{"formula": "Mg26CoO27", "sg": "Fm-3m, No. 225", "xc": "r²SCAN", "volume [Å³/atom]": 9.2}
{"formula": "Mo2OsB2", "sg": "Pnnm, No. 58", "xc": "r2SCAN+rVV10", "energy of formation [eV/atom]": -0.38}
{"formula": "β-V2O5", "sg": "P21/m, No. 11", "xc": "r2SCAN+rVV10", "bulk modulus [GPa]": 65, "measured": "V2O5 (Pmmn): bulk modulus 50 GPa"}
{"formula": "ThMg2Si2", "sg": "P4/mmm", "xc": "r²SCAN", "density [g/cm³]": 5.41, "energy above competing phases [meV/atom]": -26, "cohesive energy [eV/atom]": 4.19, "states at Fermi level [per eV per atom]": 0.36}
{"formula": "Au2ZrAl", "sg": "Fm-3m", "case": "(110) surface", "xc": "r2SCAN+rVV10", "work function [eV]": 4.62}
{"formula": "W2OsB2", "sg": "Pnnm, No. 58", "case": "(100)-oriented surface", "xc": "r2SCAN+rVV10", "work function [eV]": 5.01}
{"formula": "Si31P", "sg": "I-43m, No. 217", "case": "(111)-oriented surface", "xc": "r²SCAN", "surface energy [J/m2]": 1.52}
{"formula": "Pa3Al", "sg": "I4/mmm", "case": "(001) surface", "xc": "r2SCAN+rVV10", "surface energy [J/m2]": 1.98}
{"formula": "Sr2CuO2I", "sg": "R-3m, No. 166", "case": "(0001)-oriented surface, differently terminated", "xc": "r2SCAN+rVV10", "remark": "may be polar", "surface energy [J/m2]": 1.29}
{"formula": "Sr2AgO2Cl", "sg": "R-3m, No. 166", "xc": "HSE", "theoretical least direct gap [eV]": 4.39}
{"formula": "CaCo2Ge2", "sg": "I4/mmm", "case": "(103) surface, no spin", "xc": "r2SCAN+rVV10", "surface energy [J/m2]": 1.56}
{"formula": "La2SnTe", "sg": "P4/mmm", "case": "(110) surface", "xc": "r2SCAN+rVV10", "surface energy [J/m2]": 0.68}
{"formula": "Ca2MgIr2", "sg": "Immm, No. 71", "case": "(001)-oriented surface", "xc": "r²SCAN", "surface energy [J/m2]": 0.94}
{"formula": "FeGa3", "sg": "P42/mnm", "xc": "r²SCAN", "density [g/cm³]": 7.12, "cohesive energy [eV/atom]": 3.39}
{"formula": "Sr2CuO2Cl", "sg": "R-3m, No. 166", "case": "(0001)-oriented surface", "xc": "r2SCAN+rVV10", "remark": "may be polar", "surface energy [J/m2]": 1.58}
{"formula": "Zn16PoS15", "sg": "I-43m, No. 217", "case": "(211)-oriented surface", "xc": "r²SCAN", "remark": "may be polar", "surface energy [J/m2]": 0.83}
{"formula": "La3PbO", "sg": "Pm-3m, No. 221", "case": "(100)-oriented surface", "xc": "r2SCAN+rVV10", "surface energy [J/m2]": 0.96}
{"formula": "ScAu", "sg": "Pm-3m", "xc": "r²SCAN", "bulk modulus [GPa]": 117}
{"formula": "antiperovskite Ba3SnO", "sg": "Pm-3m", "case": "(110) surface", "xc": "r2SCAN+rVV10", "work function [eV]": 1.70}
{"formula": "Y2Ir2Al", "sg": "Immm", "xc": "r²SCAN", "energy of formation [eV/atom]": -1.00}
{"formula": "Sc2Au", "sg": "Pnma, No. 62", "case": "(210)-oriented surface", "xc": "DFT-LDA", "work function [eV]": 3.90}
{"formula": "rhombohedral MoB2", "case": "(10-14)-oriented surface", "xc": "r2SCAN+rVV10", "surface energy [J/m2]": 2.71}
{"formula": "AlB2-type HfB2", "sg": "P6/mmm, No. 191", "xc": "r2SCAN+rVV10", "energy of formation [eV/atom]": -1.11, "measured": "formation enthalpy -336.2 kJ/mol (hexagonal)"}
{"formula": "AlB2-type NbB2", "sg": "P6/mmm, No. 191", "case": "(11-22)-oriented surface", "xc": "r2SCAN+rVV10", "work function [eV]": 4.40, "measured": "NbB2 (P6/mmm): work function 3.65 eV (thermionic emission)"}
{"formula": "BaGaSiH", "sg": "P3m1", "xc": "r2SCAN+rVV10", "theoretical band gap [eV]": 0.73}
{"formula": "Os2B3", "sg": "P63/mmc, No. 194", "case": "(10-12)-oriented surface", "xc": "r2SCAN+rVV10", "work function [eV]": 5.23}
{"formula": "ScAu4", "sg": "I4/m, No. 87", "xc": "r²SCAN", "density [g/cm³]": 15.62, "energy above competing phases [meV/atom]": -37, "cohesive energy [eV/atom]": 4.13, "states at Fermi level [per eV per atom]": 0.29}
{"formula": "YMg2Ga2", "sg": "P4/mmm", "xc": "r²SCAN", "energy of formation [eV/atom]": -0.42}
{"formula": "LiSn3", "sg": "I4/mmm, No. 139", "case": "(110)-oriented surface", "xc": "r2SCAN+rVV10", "work function [eV]": 3.87}
{"formula": "Na7Lu8PtS16", "sg": "P1, No. 1", "xc": "HSE", "net moment [μB/atom]": 0.00}
{"formula": "wolframite-type ScTaO4", "sg": "P2/c", "case": "neutral O vacancy", "xc": "r²SCAN", "change of the net moment by a vacancy [μB]": 0.00}
{"formula": "CeOs2B2", "sg": "Fddd, No. 70", "xc": "r2SCAN+rVV10", "density [g/cm³]": 12.17, "energy above competing phases [meV/atom]": -38, "cohesive energy [eV/atom]": 7.33, "states at Fermi level [per eV per atom]": 0.87}